DFT results

We ran optB88-vdW//r²SCAN+rVV10 on the reaction O-H* + Ru(EtCp)2 → O-Ru(EtCp)* + EtCpH (Ru(EtCp)2 = bis(ethylcyclopentadienyl)ruthenium) at a full inhibitor layer of 2,2,6,6-tetramethyl-3,5-heptanedione (enol) (bound by Hthd + OH* → C11H19O2* + H2O; 1.4 per nm²) on amorphous SiO₂ surface with an OH density of 4.1 nm⁻² (cell footprint 1.45 nm²) (remark: not checked against measurements; one patch of a glass that a learned potential made; the reference layer relaxed to a lower form; the slab has a lower form) and found that its transition-state energy (relative to the separated reactants) is 1.87 eV, its activation barrier (from the adsorbed state) is 3.06 eV, its reaction energy (from the separated reactants to the adsorbed products) is 1.20 eV and its reaction energy (from the separated reactants to the separated products) is 2.66 eV.
When the reaction SiH2I2 → SiH2I* + I* on amorphous Si3N4 with 4.3 NH2 and 4.3 NH per nm² (1.16 nm² cell) is calculated with optB88-vdW//r²SCAN+rVV10 (remark: r2SCAN+rVV10 missed its lab check on barriers; its edge-sharing tetrahedra may be unusually reactive; one patch of a glass that a learned potential made; the slab has a lower form), the transition-state energy (relative to the separated reactants) is -0.16 eV.
We ran rev-vdW-DF2//r²SCAN+rVV10 on the reaction AlMe3 → AlMe2* + Me* (AlMe3 = trimethylaluminium) at a full inhibitor layer of butanethiol (bound by BuSH → C4H9S* + ½ H2; 5.7 per nm²), less one molecule per cell, on bare Ru(0001) surface (cell footprint 1.57 nm²) (remark: not checked against measurements; the top may be a constrained point on the way into the layer) and found that its transition-state energy (relative to the separated reactants) is -0.26 eV.
We ran r²SCAN+rVV10 on the reaction HfCl4 → HfCl3* + Cl* at a full inhibitor layer of pyridine (bound by pyridine → C5H4N* + ½ H2; 4.7 per nm²), less one molecule per cell, on bare W(110) surface (cell footprint 1.48 nm²) (remark: not checked against measurements; a higher saddle may lie on the way; the inhibitors move aside, over an unknown barrier) and found that its transition-state energy (relative to the separated reactants) is -1.12 eV, its activation barrier (from the adsorbed state) is 1.90 eV and its shift of the transition-state energy by the inhibitor (inhibited less uninhibited surface, each at its best site) is 1.90 eV.